First-principles data

crystal & symmetry & case & method & density of states within about 0.2 eV of the Fermi level [states/eV per atom] & mean Fermi velocity [10⁵ m/s] \\
\hline
ZnSb$_{2}$ & P$\bar{3}$m1, No. 164 & with the lattice vectors of CdSb$_{2}$ & TM & 0.419 & 8.995 \\